| compound | space group | method | formation energy [eV per atom] |
|---|---|---|---|
| BaCaCu4O6 | P21/m | DFT (PBEsol) | -1.4 |
| In2ZrBr6 | R-3 | rev-vdW-DF2 | -1.4 |
| Rh3Cu2 | R-3m | HSE06 hybrid DFT | 0.0 |
| Cu2HfTe3 | C2/m | HSE06 hybrid DFT | -0.6 |